Simulation summary

A surface Ta atom (bonded to H and 5 N; 0.6 Å below the adsorbate-free surface's top heavy atom; one of 2 alike) beside intact adsorbed SiH4 on TaN(100) (cubic, clean, distorted) (coverage 0.65 per nm²) was studied in r2SCAN on r2SCAN+rVV10 geometries (remark: the thin slab distorts; the surface is metastable, as it has a lower form; at best metastable, as a reacted form is lower), where its Bader charge of Ta (ground state) equals 1.81 e and its Bader charge of Ta (with the core hole, counting its charge) equals 1.30 e.